Calculated properties

We ran DFT (PBEsol) on Si diffusion along the Σ3 (111)[1-10] symmetric tilt grain boundary in bcc W (remark: the same calculation in r2SCAN missed its lab check) and found that its solute segregation energy from the preferred site in bulk tungsten (negative for binding) is -1.40 eV.